{"compound": "PbCd2SeS2", "space_group": "Cm, #8", "method": "WC", "remark": "doubtful: it includes the strain energy of another functional's geometry", "energy of mixing ΔE_mix (reference states: PbCd2S3 and PbCd2Se3, both in space group Imm2) [meV per atom]": -0.780}